Simulation summary

r2SCAN meta-GGA gives TiAu (P4/mmm) an electronic DOS in a window of about ±0.2 eV centered on the Fermi energy of 1.179 states/eV per atom, an avg. Fermi velocity v_F of 4.431 10⁵ m/s, a direction-averaged Drude plasma frequency of 6.631 eV, an intraband plasma frequency ω_p (E ∥ ab) of 6.975 eV, a Drude plasma energy ħω_p along the c axis of 5.882 eV and a bulk resistivity × MFP, directional mean of 5.746 10⁻¹⁶ Ω m². optB88-vdW predicts that SrAl₂Zn₂Ga₂ (#166) (on the lattice of SrMg2Zn2Ga2) has an electronic DOS in a window of about ±0.2 eV centered on the Fermi energy of 0.337 states/eV per atom.